DFT results

We ran PBEsol on tetragonal Mo2PtRh (I4/mmm) and found that its θD from elastic constants is 471.0 K.

We ran r2SCAN on orthorhombic HfSnO4 (Pmn2_1) and found that its θD from elastic constants is 484.2 K.

When rhombohedral Na3LuBr6 (R3) is calculated with PBEsol, the θD from elastic constants is 145.0 K.

When TaMo3 (P4/mmm) is calculated with PBEsol, the θD from elastic constants is 408.1 K.

We ran PET-MAD-S 1.6 (machine-learned potential) on orthorhombic InGa2Al2As5 (Imm2) and found that its θD from elastic constants is 319.7 K.

When monoclinic Y6Zn4GaSn (C2/m) is calculated with PBEsol, the θD from elastic constants is 293.5 K.

When orthorhombic V5Au (Cmmm) is calculated with HISS, the θD from elastic constants is 391.6 K.

We ran PBEsol on cubic AgZnIn (F-43m) and found that its θD from elastic constants is 134.8 K.

We ran SevenNet-l3i5 (machine-learned potential) on orthorhombic FeIn2 (Fmmm) (remark: not the ground state) and found that its θD from elastic constants is 203.6 K.

We ran MACE-MPA-0 (machine-learned potential) on orthorhombic V3SnO8 (Immm) and found that its θD from elastic constants is 638.8 K.

We ran PBEsol on rhombohedral HfZrAsP (R3m) and found that its θD from elastic constants is 395.7 K.

We ran PBEsol on trigonal Sr2CaTe3 (P-3m1) and found that its θD from elastic constants is 221.6 K.